With PBEsol ΔSCF on r²SCAN+rVV10 geometries, we obtain for an N atom (bonded to H and 2 C, and to Al of the surface) of intact adsorbed HNEtMe on bare α-Al2O3(0001) (coverage 0.73 per nm²) a core-level N 1s binding energy (from the vacuum level of the adsorbate-free surface, calibrated to one measured line) of 406.14 eV.
With TASK, we obtain for an As vacancy with added Cl near the Al2O3/As-terminated In0.5Ga0.5As(001) interface (1.1 Å into the In0.5Ga0.5As from interface 1, the upper As-terminated (001) face of In0.5Ga0.5As against Al2O3) (remark: one site in one model; shallow levels aren't counted; includes a wider rearrangement of the stack; its depth differs with its charge) a stable charge with the Fermi level at the VBM of In0.5Ga0.5As of 2 e and a stable charge with the Fermi level at the CBM of In0.5Ga0.5As of 0.00 e.
Calculations on a surface O atom (bonded to Ga, and to W of the adsorbate; 0.7 Å above the adsorbate-free surface's top heavy atom) beside reacted WF6 (split into F5W (on Ga and O) and F (on Ga)) on adsorbate-free β-Ga2O3(010) (coverage 0.73 per nm²) with r²SCAN ΔSCF on r²SCAN+rVV10 geometries (remark: its lab check passed, but had no case like this; the surface is metastable, as it has a lower form; other products may be lower) yield a core-level O 1s binding energy (from the vacuum level of the adsorbate-free surface, calibrated to one measured line) of 537.39 eV, a core-level O 1s binding-energy shift (relative to the substrate's own line) of 1.05 eV, an initial-state part of the O 1s shift (relative to the substrate's own line) of 1.22 eV and a final-state (screening) part of the O 1s shift (relative to the substrate's own line) of -0.17 eV.
Calculations on the surface step HCOOH* → HCO* + OH* on Rh (211) precovered by 1.7 (Cp) per nm² (1.78 nm² cell) with harmonic transition-state theory on r²SCAN+rVV10//rev-vdW-DF2 (remark: the same calculation in rev-vdW-DF2 missed its lab check on clean surfaces' barriers; the search may have missed a lower arrangement of the layer; the slab's lower magnetic state isn't used) yield a log10 of the forward rate constant in s⁻¹ (200 °C) of 6.4, a log10 of the forward rate constant in s⁻¹ (300 °C) of 7.4, a log10 of the forward rate constant in s⁻¹ (400 °C) of 8.1 and a log10 of the backward rate constant in s⁻¹ (300 °C, per site at unit coverages) of 1.2.
With r²SCAN+rVV10, we obtain for the etch step *RuO3 + *Cl → RuO3Cl(g) (the Ru is an adatom, and takes Cl from the terrace) on Ru(10-10) + 1.1 Cl nm⁻² (terrace) (0.92 nm² cell) (remark: r2SCAN+rVV10's magnetism here may be an artefact; the open-shell product is less sure) a zero-point correction to the reaction energy (to the separated products) of 0.00 eV.
With r2SCAN, we obtain for a Nb atom occupying a Be lattice site in wurtzite BeO (remark: this charge state isn't settled) a distance from the Nb atom to its nearest neighbour, O (charge 0) of 2.01 Å and a displacement of the Nb atom from the lattice site (charge 0) of 0.27 Å.
With LAK on r²SCAN geometries, we obtain for an O atom (bonded to 4 Zn; 2.86 Å from the defect) at interstitial H (charge -1; as a hydroxyl; nearest metals Zn at 2.4 Å, Zn at 2.4 Å, Ga at 2.5 Å, Zn at 2.9 Å and Zn at 3.1 Å) in gallium zinc oxide (amorphous, 1 Ga per 2 Zn) (remark: such values missed their lab check; a learned potential made the glass; metals trap two of the electrons, and in HSE06 such forms are almost never as stable as charge +1; includes a lasting rearrangement of the glass) a quadrupole coupling C_Q of ¹⁷O of -1.25 MHz.
Calculations on an O atom (bonded to 4 Zn at 1.88 to 2.01 Å) in amorphous In-Ga-Zn oxide (In:Ga:Zn = 5:1:6) (defect-free, quenched sample 6) with HSE06 on r²SCAN geometries (remark: such values missed their lab check; a learned potential made the glass) yield a quadrupole coupling C_Q of ¹⁷O of 2.66 MHz.
With r²SCAN+rVV10 with HSE06 band edges, we obtain for a Pt atom occupying a Ge lattice site in Ge4SeS3 (P-1) (an ordered alloy, on the 2i site with 2 S + 1 Se neighbours at a mean 2.48 Å) (remark: such peaks were too low in GaN) an emission peak if radiative (electron capture at charge 0) of 0.40 eV.
Calculations on the reaction Pd(NMe2)2* → Pd vacancy + Pd(NMe2)2(g) at a top Pd atom (originally bonded to 4 Cl) on α-PdCl2, (110) surface (1.55 nm² cell) with HSE06-D3(BJ)//r²SCAN+rVV10 (remark: not checked against measurements) yield a desorption energy of the etch product of 6.25 eV.
Calculations on a V_S–H complex near the a-HfO2/1L-MoS2 interface (1.5 Å into the monolayer MoS2 from interface 1) with TASK (remark: one site in one model; the passivant doesn't stay bonded at the defect; a broken-symmetry spin state; its depth differs with its charge; the same calculation in HSE06 missed its lab check) yield a transition level above valence band of monolayer MoS2 (0/-1) of 1.74 eV.
With harmonic transition-state theory on optB88-vdW//rev-vdW-DF2, we obtain for the decomposition of surface-bound H2 to 2 surface-bound hydrogen atoms on Ir(111) already carrying 5.8 N per nm² (1.03 nm² cell) (remark: the same calculation in rev-vdW-DF2 missed its lab check on clean surfaces' barriers; the saddle is mainly another motion than the bond's breaking) a log10 of the backward rate constant in s⁻¹ (300 °C, per site at unit coverages) of 8.4 and a log10 of the reaction probability per collision from the gas (300 °C, if the layer doesn't block it) of -0.2.
Calculations on the reaction 2 Ni(iPr-dad)2(g) + SiCl4(g) → Ni2Si(s) + 2 iPr-dad(g) + 6 C2H4(g) + 4 HCN(g) + 4 HCl(g) (iPr-dad: 1,4-diisopropyl-1,4-diazabutadiene) with optB88-vdW//rev-vdW-DF2 (remark: this method missed its lab check, putting depositions too far uphill) yield an electronic reaction energy of 13.50 eV, a reaction free energy with each gas at 1 bar (200 °C) of 1.81 eV, a reaction free energy with each gas at 1 bar (300 °C) of -0.34 eV and a reaction free energy with each gas at 1 bar (400 °C) of -2.48 eV.
Calculations on the reactant complex (RC) of the protolysis Rh(NH2)3F3(g) + NH3(g) → Rh(NH2)4F2(g) + HF(g) (doublet) with ωB97X-D3(BJ) (remark: spin-contaminated) yield a H-F distance (bond that the reaction forms) of 2.04 Å and a H-F Mayer bond order (bond that the reaction forms) of 0.05.
With HSE06, we obtain for the complex formed by a S atom occupying an O lattice site and a Ta atom occupying a Hf lattice site in monoclinic HfO2 (charge 0, spin 1/2, on the O site with 3 Hf at a mean 2.08 Å, about C1 symmetry, nucleus: Ta with 6 O at 2.08 to 2.21 Å and 1 S at 2.32 Å, part of the defect and with the most spin) (remark: transition-metal guests' couplings missed their lab check; much of the isotropic part may be the PAW potential's error; the PAW potential made test molecules' isotropic parts too large; the orbital term is left out, and may be large; the isotropic part lacks core polarization; in a test radical the isotropic part was over 25% off the all-electron value) an isotropic ¹⁸¹Ta hyperfine coupling a of -402 MHz.
Calculations on chlorotrimethylsilane on the bare TaC(100) surface (coverage 0.78 per nm², reacted: split into SiC3H9 (on C and Ta) and Cl (on Ta), 1 Si-Cl bond opened) with r²SCAN+rVV10 (remark: this method missed its lab check; other products may be lower) yield a reactive adsorption energy from the gas (negative if exothermic) of -1.42 eV.
With r²SCAN molecular dynamics, we obtain for the recoil ejection of Al from the surface of initially adsorbate-free Al(110) slab with O added at an areal density of 2.2 nm⁻² (kick along the outward normal to the Al atom, which has 6 Al-Al and 2 Al-O bonds to the surface and lies 1.29 Å below the highest atom, 0.90 nm² cell at 0 K, one trajectory after a recoil of 8.335 eV) a gain in potential energy (at 71.41 fs) of 5.38 eV, a gain in potential energy (at 83.03 fs) of 4.09 eV, a gain in potential energy (at 99.32 fs) of 6.29 eV, a gain in potential energy (at 119.92 fs) of 4.90 eV and a gain in potential energy (at 149.8 fs) of 7.29 eV.
With r2SCAN, we obtain for the Mn_Ni substitutional defect at the coincidence interface of NiSi2(111) terminated by Si and TiN(111) terminated by Ti (substituting on the most open Ni site, one solute atom per 0.88 nm², matched at 7:12 surface cells, rotated by 10.9°, TiN strained by -2.8% and -2.8%) (remark: not checked against measurements; an idealized interface, with no sites tried inside the TiN) a segregation energy from a substitutional site in bulk NiSi2 (negative if bound) of 0.61 eV.
Calculations on the reaction Cu(CO)* + Cl* → Cu vacancy + CuCl(CO)(g) at a top Cu atom (originally bonded to 3 Cl) on CuCl(110) (1.60 nm² cell) with ωB97M-V//r²SCAN+rVV10 (remark: not checked against measurements; the whole slab distorted, so it may not be the real surface) yield a desorption energy of the etch product of 1.77 eV.
Calculations on the H interstitial in fluorite CaF2 (charge +1, D2h symmetry, local vibrational mode: the 2nd highest of 3, a bend or wag of H across its bonds to F and F) with PBEsol at r²SCAN's lattice yield a harmonic wavenumber of 1577 cm-1.
Calculations on oxygen vacancy with incorporated sulfur near the interface between amorphous Al2O3 and the amorphous InGa3Zn2O8 beneath it (0.3 Å into the amorphous InGa3Zn2O8 from interface 1) with HISS (remark: one site in one model; includes a wider rearrangement of the stack; a lower structure may be missing; the passivant doesn't stay bonded at the defect; an unsure charge correction; its depth differs with its charge; not checked against measurements) yield a passivation reaction energy (negative if exothermic) exchanging atoms with orthorhombic S8 (Fermi level at mid-gap of amorphous InGa3Zn2O8) of -1.60 eV and a passivation reaction energy (negative if exothermic) from H2S, releasing H2 (Fermi level at mid-gap of amorphous InGa3Zn2O8) of -1.10 eV.
Calculations on Au at the Σ3 (111)[1-10] symmetric tilt grain boundary in fcc Cu (most stable site, one solute atom per 0.66 nm²) with r2SCAN yield a shortest Au-Cu distance from the solute of 2.59 Å, a Bader charge of the Au solute of -0.58 e and a Voronoi volume of the Au solute of 12.4 Å³.
Calculations on the reaction InCl(g) → InCl* (adsorption of a growth species) on clean InP(111)A-(2×2) surface (1.80 nm² cell) with r²SCAN+rVV10 (remark: not checked against measurements) yield an adsorption energy (negative if bound) of -1.13 eV.
Calculations on interstitial Cl in a heterostructure of monoclinic HfO2(001) between Ti3AlC(001) electrodes (1.9 Å from the electrode's outer plane at interface 1, 7.5×10¹³ per cm²) with PBEsol (remark: one site in one model; another form of the defect shifts it differently; the oxide holds a little charge at the Fermi level; only its sign was checked against measurements) yield a shift of the electron barrier (positive if the effective work function rises) of -0.05 eV.
With r²SCAN+rVV10, we obtain for an isolated slab with 6 metal-atom layers built from bulk P42/nmc ZrO2 in the (101) orientation (indexed on a 3.6 × 3.6 × 5.2 Å cell, bare, doped with 1 Hf for Zr per 45 Å² cell, dopants in the second cation layer) (remark: not checked against measurements) a mean effective coordination number of Hf of 6.8, a mean bond length of Hf of 2.142 Å, a mean Bader charge of Hf of 2.67 e and a mean change in the bond vectors far from the dopants of 0.01 Å.
With r²SCAN ΔSCF on r²SCAN+rVV10 geometries, we obtain for an N atom (in C12H30MoN4; bonded to 2 C and Mo, and to W of the surface) of reacted Mo(NtBu)2(NMe2)2 (split into C10H24MoN3 (on W) and C2H6N (on W)) on clean (110) surface of tungsten (coverage 0.67 per nm²) (remark: not checked against measurements; other products may be lower) a core-level N 1s binding-energy shift (relative to N bonded to 2 C and Mo in gaseous Mo(NtBu)2(NMe2)2, after adding the adsorbate-free surface's work function) of -0.11 eV, an initial-state part of the N 1s shift (relative to N bonded to 2 C and Mo in gaseous Mo(NtBu)2(NMe2)2, after adding the adsorbate-free surface's work function) of 1.84 eV and a final-state (screening) part of the N 1s shift (relative to N bonded to 2 C and Mo in gaseous Mo(NtBu)2(NMe2)2, after adding the adsorbate-free surface's work function) of -1.95 eV.
Calculations on the reaction F(g) → F(surface) on rearranged form of bare C54-TiSi2(001), after adsorbing 7.7 F per nm² (1.57 nm² cell) with r²SCAN+rVV10 (remark: not checked against measurements; a rebuilt layer, which a real surface needn't reach) yield a mean reaction energy (from zero up to this coverage) of -5.32 eV.
With HSE06-D3(BJ)//r²SCAN+rVV10, we obtain for the reaction I* + H* → HI(g) (recombinative desorption) at neighbouring atoms of two dimers in one row (Ge-I and Ge-H) on otherwise bare Ge(001)-(2×1) (2.56 nm² cell) (remark: not checked against measurements) a reaction energy (to the separated products) of 2.15 eV.
Calculations on a La atom occupying a Rh lattice site in RhAl (Pm-3m) (rich limits set by the pure elements or spontaneous vacancies, ignoring other compounds) with PBEsol on r²SCAN geometries (remark: not checked against measurements; may not be converged with the cell's size) yield a solution energy (Rh-rich, La from bulk La) of 5.98 eV and a solution energy (Al-rich, La from bulk La) of 4.04 eV.
With ωB97M-V//ωB97X-D3(BJ), we obtain for gaseous RuH(SiH3O)F4 (remark: spin-contaminated; a species has a lower, rearranged form) a ground-state spin multiplicity of 3.
With r²SCAN+rVV10//rev-vdW-DF2, we obtain for HBr adsorbed on Br-precovered (7.4 nm⁻²) Si-terminated Mo3Si(110) (1.35 nm² cell) (remark: the same calculation in rev-vdW-DF2 missed its lab check on clean surfaces) an adsorption energy (negative if bound) of -0.28 eV.
Calculations on the reaction Si-C + H2S → Si-SH + H-C of one molecule with one Si-C bond in non-crystalline SiC hydrogenated to 42 at.% H (cell formula Si40C44H60) (at one 1.9 Å bond picked for a low transition state, with the attacked Si bonded to 4 C, and the leaving C to 4 Si at angles of 86°, 121° and 122° to the bond) with rev-vdW-DF2 on r²SCAN+rVV10 geometries (remark: not checked against measurements; the glass is a bond-switching model) yield an energy of the molecule beside the bond before it reacts (relative to the free gas and the empty glass) of 0.33 eV.